First-principles data

formula  symmetry  case  theory  remark  volume per atom [Å3/atom]
rhombohedral BGa2InP4  R3m, No. 160  -  GFN1-xTB (tight binding)  -  21
monoclinic BrCl5Cs2Sn2  Cm, No. 8  -  r²SCAN  -  35
monoclinic CSi6Sn  Cm, No. 8  -  PET-OMAD-S (machine-learned potential)  -  18
NaGaVO4  I-4  -  HSE06  -  15
tetragonal CdHgSe4Zn2  P-42m, No. 111  -  Stillinger-Weber (force field)  -  25
tetragonal BaCoNiP2  I-4m2, No. 119  -  HSE06  -  18
orthorhombic CuNiRhZr  Pmmm, No. 47  uniaxial strain ∥ [001]: +4.5%  PBEsol  -  14
monoclinic O8PbSnSrTi2  Cm, No. 8  -  r²SCAN  -  14
monoclinic Br4LiNaSr  Cm, No. 8  under 2 GPa pressure  HSE06  -  29
TiSi  Cmcm  -  PBEsol  -  15
Hf2V3Pt  R-3m  +0.75% uniaxial strain along [0001]  PET-OMAD-S (machine-learned potential)  -  16
orthorhombic CNTi3V  Imm2, No. 44  -  LDA  -  12
orthorhombic HgMg7O8  Cmmm, No. 65  -  PBEsol  -  10
rhombohedral BaO6Pb2Ru  R-3, No. 148  -  OFR2  -  16
tetragonal CuMg2Pt  P4/mmm, No. 123  -  PET-MAD-S 1.6 (machine-learned potential)  doubtful: it relaxed to a cell whose proportions differ from the given one's by over 8%  15
GaAl2P2N  Imm2  -  r²SCAN  -  17
rhombohedral AgBa2Cu  R3m, No. 160  biaxial ε∥ = -2%, (11-20) plane  HISS  -  39
rhombohedral Al3AsInSb3  R3m, No. 160  -  B3PW91  -  29
hexagonal AuGaZr  P63mc, No. 186  -  r2SCAN-L  -  19
trigonal OZr2  P-3m1, No. 164  -  PBEsol  -  16
trigonal MoSSe3W  P3m1, No. 156  -  HSE06+D3(BJ)  -  18
rhombohedral BeSe4Zn3  R3m, No. 160  -  PBEsol  -  21
MgSnS2  R-3m  at 2 GPa  SevenNet-0 (machine-learned potential)  -  20
tetragonal Au2GeS4Zn  I-4, No. 82  -  HSE06  -  21